Calculations on aqueous [MoCl2(OH)(H2O)3] (octahedral, quartet) with ωB97M-V/SMD//B3LYP-D4 with no outer waters yield a molybdenum–chlorine Wiberg bond order (WBO) of 0.53, a Wiberg bond order of the Mo–hydroxide bond of 0.67, a smallest Mo–O(water) Wiberg bond index (WBI) of 0.26 and a highest WBI among the Mo–H2O bonds of 0.33.